[r²SCAN+rVV10] Tl4OSe (P2_1/m): ΔHf = -0.50 eV per atom
[r²SCAN+rVV10] Cs2LiYAt6 (Fm-3m): E above hull = 13 meV/atom, density = 5.94 g/cm³, formation energy per atom including spin-orbit coupling = -1.289 eV per atom
[r²SCAN] SrPd3Cu2 (P6/mmm): spectral extent of optical hyperbolicity = 0.00 eV, average interband ε₂ between 800 and 2500 nm = 23
[r²SCAN+rVV10] La2RuSi (R3m): ΔHf = -0.54 eV per atom